Calculated properties

a homonuclear pair of neutral antimony atoms in isolation (collision: head-on, energy: CM frame, electronic state: lowest found) was studied in scalar-relativistic r²SCAN (remark: not checked against measurements), where its distance of closest approach at 1 eV equals 2.017 Å, its distance of closest approach at 3 eV equals 1.936 Å, its distance of closest approach at 10 eV equals 1.770 Å, its distance of closest approach at 30 eV equals 1.541 Å, its distance of closest approach at 100 eV equals 1.253 Å and its distance of closest approach at 300 eV equals 1.002 Å.